Pd₂SbSn₄ in R3̄m, no. 166 by DFT (r2SCAN) → per-atom electron population of the occupied Pd(4d) states 9.3, palladium 4d band centre (filled states only, Fermi level at zero) -3.71 eV, per-atom electron population of the occupied Sn(5s) states 1.5, tin 5s band centre (filled states only, Fermi level at zero) -7.20 eV, per-atom electron population of the occupied Sn(5p) states 2.4, tin 5p band centre (filled states only, Fermi level at zero) -3.52 eV
Ga₂S₂Se in Cc, no. 9 by r2SCAN with spin–orbit coupling → r2SCAN band gap with spin-orbit coupling 2.12 eV
B₂Fe₃Hf in P6/mmm, no. 191 by DFT (r2SCAN) → ε″ (interband, 0.5 eV) 40, ε″ (interband, 0.75 eV) 31, ε″ (interband, 1 eV) 36, ε″ (interband, 1.25 eV) 30, ε″ (interband, 1.5 eV) 22, ε″ (interband, 2 eV) 21
Al₂CaPd₂ in I4/mmm, no. 139 by DFT (r2SCAN) → mean Bader atomic volume of calcium 14.0 Å3, mean Bader atomic volume of palladium 31.4 Å3, mean Bader atomic volume of aluminum 8.9 Å3
Pt2TiGa in Pmmn by DFT (r2SCAN) → bulk modulus 208 GPa
AsCuO₄ in C2/m, no. 12 by r2SCAN+rVV10 → bulk modulus 83 GPa
NbWSi in Pnma by DFT (r2SCAN) → electronic DOS at the Fermi energy 0.56 per eV per atom
Cu₁₄NiSn in Amm2, no. 38 by DFT (r2SCAN) → ΔE_f 0.02 eV per atom
Ti6FeCo in I4/mmm by DFT (r2SCAN) → local magnetic moment on Fe 1.38 μ_B, local magnetic moment on Co 1.33 μ_B
BaMgPtZn₂ in Imm2, no. 44 by DFT (r2SCAN) → average volume per atom 22.5 Å³ per atom
CuLiO₆Ru₂ in Cm, no. 8 by DFT (r2SCAN) → ΔE_f -1.14 eV per atom
Ir₂La₃Zn₃ in Cmcm, no. 63 by DFT (r2SCAN) → ΔE_f -0.59 eV per atom